Calculated properties

reaction Zn(N(CH3)2)(C2H5)* → Zn(N(CH3)2)* + C2H5* on Mo(110) by r²SCAN+rVV10//rev-vdW-DF2 (remark: the same calculation in rev-vdW-DF2 missed its lab check) → activation barrier from the adsorbed reactant 0.23 eV, energy of the transition state relative to the gas-phase reactant -2.75 eV
reaction Ru(CH3C(CH2)CHC(CH2)CH2)(EtCp)* → Ru(EtCp)* + CH3C(CH2)CHC(CH2)CH2* on Ru(10-15) by optB88-vdW//rev-vdW-DF2 (remark: the same calculation in rev-vdW-DF2 missed its lab check) → activation barrier from the adsorbed reactant 0.14 eV